| Formula | Space group | Case | Theory | Remark | Result |
|---|---|---|---|---|---|
| ordered W0.5Mo0.5O2 | P-6m2 | (0001) in-plane biaxial strain of +1% | HSEsol | - | theoretical band gap 0.84 eV |
| Zr5C2N3 | R-3m | (0001) in-plane biaxial strain of +2.4% | SevenNet-l3i5 (machine-learned potential) | - | strain energy per atom 18.55 meV per atom; average in-plane stress (tensile positive) 9.505 GPa |
| PtSTe | P-6m2 | - | GGA-PBE | - | density of electronic states g(E) within roughly 0.2 eV on either side of the Fermi level 0.565 states/eV per atom |
| Lu2AgTl | Fm-3m | - | r²SCAN | doubtful: the pseudopotential, basis or grid may have caused an error; without LO-TO splitting | maximum zone-center phonon frequency (no LO-TO splitting) 101 1/cm |
| Fe2Ni | P-3m1 | - | WC | - | enthalpy of formation 0.05 eV atom⁻¹ |
| ScGaAl2N4 | Cm | -4.5% uniaxial strain along [010], other dimensions held | GGA-PBE | - | CBM effective mass 0.30 m0 |
| gold(I) chloride (AuCl) | - | two-dimensional crystal, +0.5% equibiaxial in-plane strain | GGA-PBE | - | E_vac − E_CBM 3.56 eV |
| Ru5Ir | R32 | - | GGA-PBEsol | - | enthalpy of formation -0.04 eV atom⁻¹ |
| phenacite-type germanium nitride | - | ε_[1-100] = +1.5%, uniaxial | PET-MAD-S 1.6+D3(BJ) (machine-learned potential) | - | strain energy per atom 1.694 meV per atom; applied uniaxial stress (σ > 0 for tension) 3.205 GPa |
| HfV4S5Se5 | P3m1 | at 4 GPa | PBE+D3(BJ) | - | volume strain εV -7.715 % |
| EuNi2As2 | I4/mmm | - | SevenNet-0 (machine-learned potential) | - | average volume per atom 17.1 Å³/atom |
| selenium monobromide (SeBr) | Aea2 | - | rev-vdW-DF2 | doubtful | CBM effective mass 0.69 m0 |